First-principles data

* In<sub>5</sub>P<sub>2</sub>As<sub>3</sub> [Imm2]: GGA-PBEsol formation enthalpy -0.19 eV atom⁻¹
* Fe3Pt2 [I4/mmm]: PET-OMat-S (machine-learned potential) formation enthalpy -0.15 eV atom⁻¹
* Ba<sub>3</sub>HfPb<sub>2</sub>O<sub>9</sub> [Amm2]: GGA-PBEsol formation enthalpy -2.35 eV atom⁻¹
* La<sub>2</sub>AsO<sub>2</sub> [I4/mmm]: SCAN (remark: doubtful: it includes the strain energy of another functional's geometry) formation enthalpy -2.98 eV atom⁻¹